Computed values

[the RPA on a reaction (on r2SCAN's orbitals, with some energies from r2SCAN)] Li2NbH6 [P-62m] (remark: from its rivals): mean ΔE_RPA for complete H₂ loss = 0.74 eV per molecule
[the RPA on a reaction (on r2SCAN's orbitals, with some energies from r2SCAN)] Cs3 H7 Mg2 [P2₁/m], reaction: emptying_H2 (remark: from its rivals): mean ΔE_RPA for complete H₂ loss = 1.22 eV per molecule
[the RPA on a reaction (on r2SCAN's orbitals)] tetragonal NaAlH₄: mean ΔE_RPA for complete H₂ loss = 0.74 eV per molecule
[the RPA on a reaction (on r2SCAN's orbitals)] Rb2AlH5 [P4/mmm]: mean ΔE_RPA for complete H₂ loss = 1.00 eV per molecule
[the RPA on a reaction (on r2SCAN's orbitals, with some energies from r2SCAN)] B12 H12 Li2 [Fm3̄] (remark: from its rivals): mean ΔE_RPA for complete H₂ loss = 0.95 eV per molecule